- aqueous-phase scission of the silicon–oxygen bond in SiF3-OSi(OH)3 (a molecular model for SiO2) by the OH⁻ ion, explicit solvation by 4 further H2O, 1 mol dm⁻³ etchant, by an associative mechanism: ωB97M-V/C-PCM//B3LYP-D4 (remark: this method missed its lab check; the change with temperature is unreliable) lg(k/s⁻¹) per bond from Eyring theory at 80 °C and c(etchant) = 1 mol/L 2.9
- Ga-for-As substitution near the interface of pseudomorphic In0.5Ga0.5As on InP(001), 6.7 Å into In0.5Ga0.5As from interface no. 1, site having 2 Ga and 2 In atoms as bonding partners: DFT-HSE06 (remark: one site in one model; this method missed its lab check) effective correlation energy U (negative for negative-U behavior), charge state -1 0.30 eV
- nitrided SiO2/4H-SiC (polar faces), Si atom (bonded to 3 O at 1.61 to 1.63 Å and 1 Si at 2.36 Å; 1.4 Å from the defect's centre; 3.5 Å into the amorphous SiO2 from the interface at the C face (000-1) of 4H-SiC) at an O vacancy (charge 0; 3.4 Å into the amorphous SiO2 from the interface at the C face (000-1) of 4H-SiC) in a stack: r2SCAN ΔSCF on HSE06 geometries (remark: atoms' shifts narrowly missed their lab check; one small model of the interface; the frozen core made Si's shifts 12% too large in test molecules; includes this model's interface dipole) Si 2p XPS peak shift toward higher binding energy relative to the mean line inside defect-free 4H-SiC 1.73 eV
- amorphous 2:3:1 indium-gallium-zinc oxide, Ga atom (bonded to 5 O; 3.98 Å from the defect) at an O vacancy (charge +2; the missing O was bonded to 1 In and 2 Ga; nearest metals Ga at 1.9 Å, Ga at 2.3 Å, In at 2.5 Å, In at 3.0 Å and Ga at 3.2 Å): DFT-r2SCAN (remark: not checked against measurements; a learned potential made the glass; without the cell's charged background, about 0.2 eV higher per unit of positive charge; with the core hole its sign may differ) initial-state ΔBE(Ga 1s) vs. the Ga mean in the defect-free film 0.47 eV, initial-state Ga 1s core-level binding energy shift relative to the same atom in the defect-free structure 0.19 eV
- bare Co(0001), surface Co atom (bonded to 9 Co, and to C of the adsorbate; level with the adsorbate-free surface's top heavy atom) beside intact adsorbed RuCp2, coverage 1.19 per nm²: r2SCAN+rVV10 (remark: partly dissociated, with a bond stretched by over 18%; at best metastable, as a reacted form is lower) smallest bonded Co–Co distance 2.39 angstrom, max. Co-Co bond distance 2.51 angstrom, bond length between surface Co and adsorbate C 2.29 angstrom
- bare Ir(111), C atom (bonded to 3 H and C; one of 2 alike) of intact adsorbed HNEt2, coverage 0.98 per nm²: PBEsol ΔSCF on r2SCAN+rVV10 geometries (remark: not checked against measurements) core-level C 1s binding-energy shift (relative to C bonded to 3 H and C in gaseous HNEt2, after adding the adsorbate-free surface's work function) -0.52 eV
- V_As centre in the near-interface region of Al2O3 on cation-terminated In0.5Ga0.5As(001), depth 2.0 Å into In0.5Ga0.5As from interface 1 (top cation-terminated In0.5Ga0.5As(001)/Al2O3 interface), bonded to 2 Ga and 2 In: DFT-HSE06 (remark: one site in one model; one charge is only metastable; includes a wider rearrangement of the stack; this method missed its lab check) (0/-1) charge transition level above the VBM of amorphous Al2O3 2.92 eV, E_CBM(a-Al2O3) − ε(0/-1) 2.51 eV, energy of the -1/-2 transition level relative to the valence-band edge of In0.5Ga0.5As 1.93 eV, thermodynamic transition level (-1/-2), energy below the conduction band edge of In0.5Ga0.5As -1.42 eV, (-1/-2) charge transition level above the VBM of amorphous Al2O3 4.31 eV, E_CBM(a-Al2O3) − ε(-1/-2) 1.13 eV
- bulk InF3 in R-3c, etch reaction InF3(s) + THF(g) → InF3(THF)(g): HSE06-D3(BJ)//r2SCAN+rVV10 (remark: only r2SCAN+rVV10 has a lab check's verdict) overall reaction energy, normalized per atom removed 2.04 eV